Computed values

stannite-type copper cadmium tin selenide, applied [100]–[001] shear of +4.5%; PET-MAD-S 1.6 (machine-learned potential); strain-induced change in total energy 4.625 meV atom⁻¹; τ 1.329 GPa
CdI2-type silicon disulfide, applied [0001]–[1-100] shear of +4.5%; LDA; strain-induced change in total energy 1.158 meV atom⁻¹; τ 0.417 GPa
Cu4Ag3Rh (No. 10), (001)-plane biaxial strain: +1.6%; PET-OMAD-S (machine-learned potential); strain-induced change in total energy 5.451 meV atom⁻¹; mean in-plane normal stress in the tension-positive convention 3.841 GPa
In3Ru (No. 136), (110)-plane biaxial strain: +1%; PET-OMat-S+D3(BJ) (machine-learned potential); strain-induced change in total energy 2.274 meV atom⁻¹; mean in-plane normal stress in the tension-positive convention 1.602 GPa
V3CP (No. 63), (001)-plane biaxial strain: -1%; PET-OMat-S (machine-learned potential); strain-induced change in total energy 2.798 meV atom⁻¹; mean in-plane normal stress in the tension-positive convention -4.003 GPa
Al5GaP4As2 (No. 8), (001)-plane biaxial strain: +2%; PET-OMAD-S+D3(BJ) (machine-learned potential); strain-induced change in total energy 6.901 meV atom⁻¹; mean in-plane normal stress in the tension-positive convention 2.637 GPa
Cs4CrGeBr12 (R-3m), -3% uniaxial strain along [0001]; CHGNet 0.3.0 (machine-learned potential); strain-induced change in total energy 1.273 meV atom⁻¹; applied uniaxial stress (σ > 0 for tension) -0.374 GPa
HfGeN2O (No. 9), -1.5% biaxial (001) strain at constant perpendicular cell length; PET-MAD-S 1.6+D3(BJ) (machine-learned potential); strain-induced change in total energy 3.558 meV atom⁻¹; mean in-plane normal stress in the tension-positive convention -2.034 GPa
ordered In0.6Ga0.4Sb (No. 119), applied [110]–[001] shear of +3%; PBEsol; strain-induced change in total energy 2.700 meV atom⁻¹; τ 0.902 GPa
Pb4SbAsBr2 (I-4m2), +1.5% biaxial strain in the (001) plane; r2SCAN; strain-induced change in total energy 4.081 meV atom⁻¹; mean in-plane normal stress in the tension-positive convention 1.312 GPa
Sr2InBi5 (Cmmm), +4.5% shear strain between [100] and [010]; r2SCAN (remark: doubtful); strain-induced change in total energy 5.007 meV atom⁻¹
Co3FeB4 (No. 6), uniaxial strain ε = -1.5% along [010]; PET-OMat-S (machine-learned potential); strain-induced change in total energy 1.569 meV atom⁻¹; applied uniaxial stress (σ > 0 for tension) -4.257 GPa